First-principles data

When In4SeS3 (Pmn21) is calculated with r2SCAN+rVV10, the m<sub>dh</sub>* is 2.2 mₑ, the effective density of states for holes at T = 300 K is 8e+19 cm⁻³ and the energy offset between the first and second valence bands is 0.00 eV. When Cs3In2PuBr9 (C2/m) is calculated with r2SCAN+U, the heat of formation is -1.6 eV atom⁻¹. We ran r2SCAN+rVV10 on SrAg2(CO3)2 (P-3) (remark: elastically unstable) and found that its elastic stiffness constant C<sub>11</sub> is 111 GPa, its elastic stiffness constant C<sub>12</sub> is 68.9 GPa, its elastic stiffness constant C<sub>13</sub> is 33.8 GPa, its elastic stiffness constant C<sub>33</sub> is 41.2 GPa, its elastic stiffness constant C<sub>44</sub> is -8.5 GPa and its elastic stiffness constant C<sub>14</sub> is -4.9 GPa. When orthorhombic manganese titanium oxide MnTi<sub>2</sub>O<sub>5</sub> (#63) is calculated with r2SCAN+U, the shear modulus G is 66.0 GPa, the elastic modulus (E) is 176 GPa, the Poisson's ratio is 0.34, the mass per unit volume is 4.04 g/cm³, the incompressibility K is 178 GPa and the A^U is 0.21.